| formula | space group | functional | g(EF) [per eV per atom] |
|---|---|---|---|
| Fe2LaGeSi | I4mm | DFT-r2SCAN | 0.43 |
| Zr3C2O | C2/m | DFT-r2SCAN | 0.26 |
| niobium gallium carbide (Nb2GaC) | R3m | DFT-r2SCAN | 0.41 |
| barium europium magnesium telluride (BaEuMgTe3) | Cmcm | r2SCAN+rVV10 | 0.050 |
| Y-Ag-In compound Y6AgIn | I4/mmm | DFT-r2SCAN | 0.53 |
| Ni-Ir compound NiIr | C2/m | DFT-r2SCAN | 1.09 |
| Y2NiAuGa4 | Amm2 | DFT-r2SCAN | 0.23 |
| Y-Sc-In-Ga compound YScInGa | P4mm | DFT-r2SCAN | 0.55 |
| TmRhB4 | Pbam | DFT-r2SCAN | 0.22 |
| La-Ni-Ru compound La4Ni2Ru | I-42d | DFT-r2SCAN | 0.30 |
| Ta-Pt compound TaPt3 | P21/m | DFT-r2SCAN | 0.32 |
| MnTa4S10 | R3m | r2SCAN+rVV10 | 0.48 |
| Sc-Ti-Al compound ScTiAl4 | F-43m | DFT-r2SCAN | 0.42 |
| lanthanum iridium germanide (LaIrGe2) | Immm | DFT-r2SCAN | 0.42 |
| Y2MgSi2 | P4/mbm | DFT-r2SCAN | 0.29 |
| Sr-Mg-Ag compound SrMg6Ag2 | P4/mmm | DFT-r2SCAN | 0.44 |